r2SCAN run on Ni substituting for Si at the (112)[1-10] symmetric tilt grain boundary in C11b MoSi2, 1.22 solute atoms per nm² (remark: not checked against measurements) finished: segregation energy from the same sort of site in bulk MoSi2 (negative if bound) at the most stable site = -1.16 eV